Task: estimate the r²SCAN+rVV10 with HSE06 band edges result for O_S in galena (PbS) (Fm-3m) (remark: this method missed its lab check).
Answer: stable dopant charge state q (the only one) 0.00 e

Task: estimate the harmonic transition-state theory on rev-vdW-DF2 result for BH2OC(CH3)(CHC(CH3)(O))* → BH2* + acac* on Ru(10-11) (acac: acetylacetonate) (remark: this method missed its lab check on barriers; a lower, chelated state may have been missed).
Answer: log10 of the rate constant of the forward reaction in s⁻¹ at 200 °C 4.5, log10 of the rate constant of the forward reaction in s⁻¹ at 300 °C 5.9 and log10 of the rate constant of the forward reaction in s⁻¹ at 400 °C 6.9

Task: estimate the r²SCAN+rVV10 result for Ga2Se3 (monolayer, structure type α-In2Se3) (at -4% biaxial strain, uniform polarization reversal at fixed lattice, at the transition state) (remark: not checked against measurements).
Answer: min. Ga-Se bond length (Ga CN 5) 2.33 Å and largest Ga-Se separation within the 5-atom coordination shell of Ga 3.41 Å

Q: What does r²SCAN+rVV10 give for monoclinic ZrO2, space group P21/c, with Ca on 3.12% and W on 3.12% of cation sites (stress-free, one quasi-random Zr30CaWO64 cell)?
A: The mean Bader net atomic charge on calcium is 1.57 e, the mean Bader net atomic charge on zirconium is 2.68 e, the mean Bader net atomic charge on tungsten is 3.13 e and the mean Bader net atomic charge on oxygen is -1.33 e.

Q: What does DFT-LDA give for rock salt Al0.75Sc0.25N with P on 2.08% of the anion sites (stress-free, one quasi-random Al36Sc12PN47 cell) (remark: the same calculation in r2SCAN+rVV10 missed its lab check)?
A: The energy referenced to the wurtzite polymorph is 104.8 meV per formula unit.

Q: What does r²SCAN+rVV10 give for the reaction O-SiHCl(OH)* + H2O → O-SiH(OH)2* + HCl (co-reactant's ligand exchange; following O-H* + SiHCl3 → O-SiHCl2* + HCl and then O-SiHCl2* + H2O → O-SiHCl(OH)* + HCl; the grafted Si is bonded to one O of the surface) on α-cristobalite SiO2(101) with 4.9 single silanols per nm² (1.63 nm² cell)?
A: The energy of the slab's highest occupied state with respect to vacuum prior to reaction is -8.20 eV, the E_LUMO − E_vac of the slab before reaction is -1.55 eV, the slab HOMO energy vs. vacuum after reaction (any gas-phase product removed) is -8.00 eV and the E_LUMO − E_vac of the slab after reaction, with any gaseous byproduct removed is -1.58 eV.

Task: estimate the r²SCAN+rVV10//rev-vdW-DF2 result for CH3CH(CH2)CH3 adsorbed on Al-terminated θ-CuAl2(001) precovered with 2.7 (Cp) per nm² (1.83 nm² cell) (remark: the same calculation in rev-vdW-DF2 missed its lab check on clean surfaces; the layer rearranges into a higher form than its reference, and a lower one may exist; the clean surface's cell may differ in width).
Answer: adsorption energy relative to that on the clean surface (positive = destabilized) 0.92 eV

Q: What does DFT (r2SCAN) give for a Zn atom (bonded to 4 O; 3.73 Å from the defect) at an O vacancy holding one H (charge -1; as H on metal; the missing O was bonded to 1 Ga and 2 Zn; nearest metals Ga at 1.8 Å, Zn at 1.9 Å, Zn at 2.5 Å, Ga at 2.9 Å and Zn at 3.4 Å) in non-crystalline In–Ga–Zn oxide with [In]:[Ga]:[Zn] = 1:3:6 (remark: not checked against measurements; a learned potential made the glass; it may ionize in a larger cell; metals trap two of the electrons, and in HSE06 such forms are almost never as stable as charge +1; without the cell's charged background, about 0.2 eV higher per unit of positive charge; with the core hole its sign may differ)?
A: The Zn 1s binding energy shift in the initial-state approximation, relative to the Zn mean in the pristine film is 0.09 eV and the initial-state Zn 1s core-level binding energy shift relative to the same atom in the defect-free structure is 0.13 eV.

Task: estimate the r²SCAN+rVV10 result for the band of the bend of BH bonded to B and Si (mixed with the torsion of BH2 bonded to B; wag of BH2 bonded to B; the lower in wavenumber of 2 such; one mode per cell) at the reacting site after the step Si-H* + B2H6 → Si-B2H5* + H2 on H-saturated Si(100)-2×1 (two H per dimer, one on each Si) (1.2 nm² cell) (remark: not checked against measurements; the product may have lower forms).
Answer: infrared intensity I⊥ (per cell, field perpendicular to the surface plane) 0.0 km/mol

Task: estimate the hybrid DFT (HSE06) result for Sc_La in hexagonal La2O3 (P-3m1) (charge -1, spin 1/2, about Cs symmetry, nucleus: O with 4 La at 2.32 to 2.43 Å, 2.34 Å from the atom with the most spin, mean of 2 alike) (remark: the cell is far too small for this state).
Answer: isotropic ¹⁷O hyperfine constant A_iso -1.89 MHz, anisotropic part b of the ¹⁷O hyperfine interaction (A∥ = a_iso + 2b) -3.71 MHz, e²qQ/h for ¹⁷O 0.94 MHz, quadrupolar asymmetry parameter ηQ 0.68, local spin population from Voronoi analysis 0.071 electrons and atomic p spin population ρp (PAW sphere) 0.014 electrons

Task: estimate the DFT (r2SCAN) result for Ti_Mg in MgO (Fm-3m) (charge +1, 1 unpaired electron).
Answer: smallest eigenvalue of the on-site force-constant matrix of Ti 20.0 eV/Å², on-site force constant of Ti along the intermediate principal axis 22.1 eV/Å² and Ti self-force constant along the stiffest principal axis 22.1 eV/Å²

Task: estimate the harmonic transition-state theory on optB88-vdW//rev-vdW-DF2 result for the elementary step SiH3Cl* → SiH3* + Cl* on the Co/Si-terminated CoSi(100) surface precovered by 0.6 iPr-dad nm⁻² (1.56 nm² cell, iPr-dad: 1,4-diisopropyl-1,4-diazabutadiene) (remark: the same calculation in rev-vdW-DF2 missed its lab check on clean surfaces' barriers; it may split as it lands).
Answer: log10 of the rate constant of the forward reaction in s⁻¹ at 200 °C 8.1, log10 of the rate constant of the forward reaction in s⁻¹ at 300 °C 8.9 and log10 of the rate constant of the forward reaction in s⁻¹ at 400 °C 9.5